GGA-PBEsol predicts that AuP (space group Imma) (remark: doubtful) has a lattice constant c of 5.447 Å.

r²SCAN+rVV10 predicts that Pd5Mg (space group P-62m) (constrained to the RuPd5 lattice) has a density of states within about 0.2 eV of the Fermi level of 1.112 states/eV per atom.

mBEEF predicts that MnPdNi4 (space group F-43m) has a density of states within about 0.2 eV of the Fermi level of 0.805 states/eV per atom and a largest spin moment on one atom of 4.086 μB.

revTPSS predicts that Cu2SiS2Te (space group Imm2) (remark: doubtful: it includes the strain energy of another functional's geometry) has a formation energy of -0.22 eV/atom.